Compound  Space group  Method  Formation energy per atom [eV atom⁻¹]
Li2Ba3(O2)4  C2/c  hybrid DFT (HSE06)  -1.71
Ta15C16  Im-3m  DFT (r2SCAN)  -0.59
K3CaY3Sc6Ni6Bi8Se3  P3m1  r2SCAN+rVV10  -0.91
Sc4GaS2  Cmcm  DFT (r2SCAN)  -1.45
NaWO3  Pnma  DFT (r2SCAN)  -2.31
YScAl  Pnma  DFT (r2SCAN)  -0.34
NaSn2As2  R-3m  r2SCAN+rVV10  -0.33
Ni2Th13O24  P4/mmm  DFT (r2SCAN)  -3.86
GaZrNbO6  P321  DFT (r2SCAN)  -2.91
CrRhO3  R-3  r2SCANh  -1.71
YbPtZnGa  Pnma  DFT (r2SCAN)  -0.82
Ba3OTe2  Pnma  r2SCAN+rVV10  -2.34
Nb5V7O30  P2  r2SCAN+rVV10  -2.68
ZnBeS2  Pna2_1  hybrid DFT (HSE06)  -1.07
Cd2Al6Te11  C2  r2SCAN+rVV10  -0.54
cubic ZrW2O8  P2_13  hybrid DFT (HSE06)  -2.52
NaTa(BO3)2  R-3  r2SCAN+rVV10  -2.77
Cu15B16HSe31S  P1  r2SCANh  -0.23
V2Mo2O11  C2  r2SCAN+rVV10  -2.26
Cs4HfIn4SiP8  I222  DFT-PBEsol  -0.44
Ta5Al3C  P63/mcm  DFT (r2SCAN)  -0.41
K2SeS4  P-4  HSE06+D3  -0.53
La6NbO12  R-3  DFT (r2SCAN)  -3.48
Na2Ca(O2)2  Fddd  hybrid DFT (HSE06)  -1.45